First-principles data

N on O's site in amorphous In-Ga-Zn oxide (In:Ga:Zn = 5:1:3), at an O site originally bonded to Zn at 2.10 Å, In at 2.10 Å, In at 2.12 Å, In at 2.33 Å by DD-PBE0 (remark: a learned potential made the glass; not checked against measurements, and a related check on crystals missed; a single hole may be bound too weakly; one site in one model) -> transition level below conduction band (+1/0) 1.27 eV, transition level below conduction band (0/-1) 1.30 eV, transition level above valence band (+1/0) 1.73 eV, transition level above valence band (0/-1) 1.70 eV
single gas-phase pair of neutral Mg and Fe atoms, lowest electronic state found, relative to the separated-atom limit by scalar-relativistic Hartree-Fock (remark: not checked against measurements) -> interaction energy (0.45 Å apart) 859.9 eV, interaction energy (0.5 Å apart) 632.0 eV, interaction energy (0.6 Å apart) 369.1 eV, interaction energy (0.7 Å apart) 233.3 eV, interaction energy (0.8 Å apart) 151.0 eV, interaction energy (0.9 Å apart) 96.48 eV
aqueous cleavage of the Ge-O bond of GeH2(GeH3)-OH (a cluster model of germanium) by HF with H3O⁺, 3 more waters included explicitly, 1 mol dm⁻³ etchant with its components already associated, proceeds associatively by ωB97M-V/C-PCM//B3LYP-D4 (remark: this method missed its lab check; no saddle was found, so a constrained structure stands in for it) -> Gibbs energy of the second transition state relative to the separated reactants (Ge-O breaks, 25 °C) 28.0 kJ/mol
interstitial O atom at the 48.9° asymmetric Σ51 grain boundary (1 4̄ 0)/(1̄0 2̄ 7) of bcc Mo, site ranked 115 of 121 by stability with a machine-learned interatomic potential (1 = most stable), 0.81 solute atoms/nm² by LAK + Landauer transport (remark: the same calculation in r2SCAN missed its lab check on pure metals' clean boundaries) -> specific resistance added to the clean boundary's 0.043 fΩ m², specific resistance 1.11 fΩ m², mean electron reflection probability (incident from the (1 -4 0) grain) 57.4 %, mean electron reflection probability (incident from the (-10 -2 7) grain) 55.4 %, Landauer conductance per area 0.5090 ×10¹⁵ S/m²